amorphous Si44O66 cell representing SiOₓ at x = 1.5, one NH3 molecule; rev-vdW-DF2 on r²SCAN+rVV10 geometries (remark: not checked against measurements; the glass is a bond-switching model); insertion energy at the most favorable site (from the gas phase, negative when bound, median across 5 cells): -0.61 eV
Ta2O5 (amorphous), one triplet O2 molecule; rev-vdW-DF2 on r²SCAN+rVV10 geometries (remark: not checked against measurements; a learned potential made the glass; the search can miss sites where the gas takes an electron or reacts); insertion energy at the most favorable site (from the gas phase, negative when bound, median across 5 cells): 0.10 eV
MgAl2O4 (amorphous), one H2 molecule; rev-vdW-DF2 on r²SCAN+rVV10 geometries (remark: not checked against measurements; a learned potential made the glass); insertion energy at the most favorable site (from the gas phase, negative when bound, median across 5 cells): 0.18 eV
low-density SiO2 glass, one NO molecule; r²SCAN+rVV10 (remark: not checked against measurements; the glass is a bond-switching model; the search can miss sites where the gas takes an electron or reacts); insertion energy at the most favorable site (from the gas phase, negative when bound, median across 5 cells): -0.31 eV; median of the minimum-energy-site solution energies of 5 cells (ZPVE included, free gas as reference, negative means bound): -0.29 eV